We ran LAK on r2SCAN geometries on an O atom (neighbours Ga at 1.80 Å (which has 4 O), Ga at 1.81 Å (5 O), Ga at 1.93 Å (5 O); H at 2.21 Å; 2.21 Å from the defect) at interstitial H (charge 0; as H on metal; nearest metals Ga at 1.8 Å, Ga at 2.2 Å, Ga at 2.6 Å, Ga at 2.8 Å and Ga at 3.4 Å) in amorphous Ga2O3 (remark: a learned potential made the glass; this form is never the stable one in HSE06) and found that its isotropic component of the ¹⁷O hyperfine tensor is -32.2 MHz, its smallest-magnitude principal value of the ¹⁷O hyperfine tensor is -23.3 MHz, its intermediate-magnitude ¹⁷O A-tensor principal component is -23.5 MHz and its ¹⁷O hyperfine tensor eigenvalue of greatest magnitude is -49.8 MHz.
We ran r²SCAN on an O atom (neighbours Ga at 1.88 Å (which has 4 O), Zn at 1.98 Å (4 O), In at 2.24 Å (7 O); 2.75 Å from the defect) at an O vacancy (charge +1; the missing O was bonded to 1 In, 2 Ga and 1 Zn; nearest metals Ga at 1.8 Å, Ga at 1.9 Å, In at 2.7 Å, Zn at 2.9 Å and Zn at 3.7 Å) in underdense amorphous InGaZnO₄ of density 5.24 g/cm³ (remark: not checked against measurements; a learned potential made the glass; this form is never the stable one in HSE06) and found that its isotropic component of the ¹⁷O hyperfine tensor is -29.1 MHz, its smallest-magnitude principal value of the ¹⁷O hyperfine tensor is -16.9 MHz, its intermediate-magnitude ¹⁷O A-tensor principal component is -17.4 MHz and its ¹⁷O hyperfine tensor eigenvalue of greatest magnitude is -53.1 MHz.
We ran LAK on r2SCAN geometries on an O atom (neighbours In at 2.11 Å (which has 6 O), In at 2.15 Å (5 O), In at 2.19 Å (6 O), Zn at 2.20 Å (5 O); 3.28 Å from the defect) at an O vacancy (charge +1; the missing O was bonded to 2 In and 2 Ga; nearest metals In at 2.1 Å, Ga at 2.3 Å, In at 2.3 Å, Ga at 2.4 Å and In at 3.0 Å) in amorphous mixed oxide of indium, gallium and zinc in the atomic proportions 3:2:1 (remark: not checked against measurements; a learned potential made the glass; it may ionize in a larger cell; this form is never the stable one in HSE06) and found that its isotropic component of the ¹⁷O hyperfine tensor is -69.3 MHz, its smallest-magnitude principal value of the ¹⁷O hyperfine tensor is -62.3 MHz, its intermediate-magnitude ¹⁷O A-tensor principal component is -62.6 MHz and its ¹⁷O hyperfine tensor eigenvalue of greatest magnitude is -83.0 MHz.
We ran r²SCAN on an O atom (neighbours Zn at 1.88 Å (which has 4 O), Zn at 2.04 Å (4 O), In at 2.24 Å (6 O), In at 2.25 Å (5 O); 2.37 Å from the defect) at interstitial H (charge 0; as H on metal; nearest metals Zn at 1.8 Å, Zn at 2.0 Å, In at 2.3 Å, In at 3.0 Å and Zn at 3.1 Å) in amorphous In-Zn oxide (In:Zn = 1:3) (remark: a learned potential made the glass; the structure isn't a minimum in HSE06; this form is never the stable one in HSE06) and found that its isotropic component of the ¹⁷O hyperfine tensor is -34.3 MHz, its smallest-magnitude principal value of the ¹⁷O hyperfine tensor is -20.7 MHz, its intermediate-magnitude ¹⁷O A-tensor principal component is -20.9 MHz and its ¹⁷O hyperfine tensor eigenvalue of greatest magnitude is -61.3 MHz.
When an O atom (neighbours Zn at 1.88 Å (which has 4 O), Zn at 2.02 Å (3 O), Zn at 2.05 Å (4 O), In at 2.24 Å (5 O); 2.55 Å from the defect) at interstitial H (charge 0; as H on metal; nearest metals Zn at 1.6 Å, Zn at 2.1 Å, Zn at 2.8 Å, Zn at 3.2 Å and In at 3.3 Å) in amorphous mixed oxide of indium, gallium and zinc in the atomic proportions 1:1:2 is calculated with HSE06 on r2SCAN geometries (remark: a learned potential made the glass; the structure isn't a minimum in HSE06; this form is never the stable one in HSE06), the isotropic component of the ¹⁷O hyperfine tensor is -43.7 MHz, the smallest-magnitude principal value of the ¹⁷O hyperfine tensor is -17.5 MHz, the intermediate-magnitude ¹⁷O A-tensor principal component is -18.2 MHz and the ¹⁷O hyperfine tensor eigenvalue of greatest magnitude is -95.3 MHz.
When an O atom (neighbours Ga at 1.87 Å (which has 4 O), Zn at 2.18 Å (4 O), Ga at 2.23 Å (4 O), In at 2.25 Å (6 O); 2.93 Å from the defect) at an O vacancy (charge +1; the missing O was bonded to 1 Ga and 2 Zn; nearest metals Zn at 1.6 Å, Ga at 2.0 Å, Zn at 2.2 Å, Ga at 3.2 Å and In at 3.6 Å) in amorphous mixed oxide of indium, gallium and zinc in the atomic proportions 1:4:1 is calculated with r²SCAN (remark: not checked against measurements; a learned potential made the glass; this form is never the stable one in HSE06), the isotropic component of the ¹⁷O hyperfine tensor is -31.7 MHz, the smallest-magnitude principal value of the ¹⁷O hyperfine tensor is -20.7 MHz, the intermediate-magnitude ¹⁷O A-tensor principal component is -20.7 MHz and the ¹⁷O hyperfine tensor eigenvalue of greatest magnitude is -53.8 MHz.
We ran HSE06 on r2SCAN geometries on an O atom (neighbours Zn at 2.03 Å (which has 4 O), In at 2.18 Å (5 O), In at 2.19 Å (5 O), In at 2.21 Å (5 O); 2.37 Å from the defect) at an O vacancy holding two H (charge +1; as two H on metals; the missing O was bonded to 3 In and 1 Zn; nearest metals In at 2.0 Å, Zn at 2.1 Å, In at 2.3 Å, In at 2.5 Å and Zn at 3.6 Å) in amorphous mixed oxide of indium, gallium and zinc in the atomic proportions 2:1:2 (remark: a learned potential made the glass; the structure isn't a minimum in HSE06; this form is never the stable one in HSE06) and found that its isotropic component of the ¹⁷O hyperfine tensor is -26.4 MHz, its smallest-magnitude principal value of the ¹⁷O hyperfine tensor is -10.8 MHz, its intermediate-magnitude ¹⁷O A-tensor principal component is -10.9 MHz and its ¹⁷O hyperfine tensor eigenvalue of greatest magnitude is -57.4 MHz.
We ran LAK on r2SCAN geometries on an O atom (neighbours Ga at 1.83 Å (which has 3 O), In at 2.07 Å (5 O), In at 2.28 Å (6 O); 3.05 Å from the defect) at an O vacancy (charge +1; the missing O was bonded to 1 In and 2 Ga; nearest metals Ga at 1.8 Å, Ga at 1.8 Å, In at 2.5 Å, Ga at 3.0 Å and Zn at 3.2 Å) in amorphous mixed oxide of indium, gallium and zinc in the atomic proportions 1:3:2 (remark: not checked against measurements; a learned potential made the glass; this form is never the stable one in HSE06) and found that its isotropic component of the ¹⁷O hyperfine tensor is -33.8 MHz, its smallest-magnitude principal value of the ¹⁷O hyperfine tensor is -19.0 MHz, its intermediate-magnitude ¹⁷O A-tensor principal component is -20.0 MHz and its ¹⁷O hyperfine tensor eigenvalue of greatest magnitude is -62.3 MHz.
When an O atom (neighbours Ga at 1.86 Å (which has 4 O), Ga at 1.88 Å (4 O), Zn at 2.11 Å (4 O); 2.43 Å from the defect) at interstitial H (charge 0; as H on metal; nearest metals Zn at 1.8 Å, Ga at 2.5 Å, Ga at 2.9 Å, Ga at 3.0 Å and Ga at 3.1 Å) in amorphous mixed oxide of indium, gallium and zinc in the atomic proportions 1:2:1 is calculated with LAK on r2SCAN geometries (remark: a learned potential made the glass; this form is never the stable one in HSE06), the isotropic component of the ¹⁷O hyperfine tensor is -45.4 MHz, the smallest-magnitude principal value of the ¹⁷O hyperfine tensor is -33.0 MHz, the intermediate-magnitude ¹⁷O A-tensor principal component is -33.5 MHz and the ¹⁷O hyperfine tensor eigenvalue of greatest magnitude is -69.6 MHz.
When an O atom (neighbours Zn at 1.92 Å (which has 3 O), Zn at 1.94 Å (4 O), Zn at 2.00 Å (4 O), Zn at 2.15 Å (5 O); 3.61 Å from the defect) at an O vacancy (charge +1; the missing O was bonded to 5 Zn; nearest metals Zn at 2.2 Å, Zn at 2.2 Å, Zn at 2.3 Å, Zn at 2.4 Å and Zn at 2.7 Å) in amorphous gallium zinc oxide with an atomic Ga:Zn ratio of 1:5 is calculated with r²SCAN (remark: not checked against measurements; a learned potential made the glass; it may ionize in a larger cell; this form is never the stable one in HSE06), the isotropic component of the ¹⁷O hyperfine tensor is -38.5 MHz, the smallest-magnitude principal value of the ¹⁷O hyperfine tensor is -29.0 MHz, the intermediate-magnitude ¹⁷O A-tensor principal component is -29.2 MHz and the ¹⁷O hyperfine tensor eigenvalue of greatest magnitude is -57.2 MHz.
We ran LAK on r2SCAN geometries on an O atom (neighbours Ga at 1.83 Å (which has 3 O), Ga at 1.86 Å (4 O), Zn at 2.07 Å (4 O); 2.69 Å from the defect) at an O vacancy (charge +1; the missing O was bonded to 3 Ga; nearest metals Ga at 1.6 Å, Ga at 1.9 Å, Ga at 2.2 Å, Zn at 3.4 Å and Ga at 3.5 Å) in amorphous gallium zinc oxide with an atomic Ga:Zn ratio of 2:1 (remark: not checked against measurements; a learned potential made the glass; this form is never the stable one in HSE06) and found that its isotropic component of the ¹⁷O hyperfine tensor is -46.5 MHz, its smallest-magnitude principal value of the ¹⁷O hyperfine tensor is -31.3 MHz, its intermediate-magnitude ¹⁷O A-tensor principal component is -32.0 MHz and its ¹⁷O hyperfine tensor eigenvalue of greatest magnitude is -76.1 MHz.
When an O atom (neighbours Ga at 1.84 Å (which has 4 O), Zn at 1.94 Å (4 O), Zn at 2.04 Å (4 O); 2.88 Å from the defect) at an O vacancy (charge +1; the missing O was bonded to 1 Ga and 2 Zn; nearest metals Ga at 1.7 Å, Zn at 2.0 Å, Zn at 2.3 Å, Ga at 3.2 Å and Ga at 3.5 Å) in amorphous gallium zinc oxide with an atomic Ga:Zn ratio of 1:2 is calculated with HSE06 on r2SCAN geometries (remark: not checked against measurements; a learned potential made the glass; this form is never the stable one in HSE06), the isotropic component of the ¹⁷O hyperfine tensor is -66.2 MHz, the smallest-magnitude principal value of the ¹⁷O hyperfine tensor is -57.5 MHz, the intermediate-magnitude ¹⁷O A-tensor principal component is -57.7 MHz and the ¹⁷O hyperfine tensor eigenvalue of greatest magnitude is -83.5 MHz.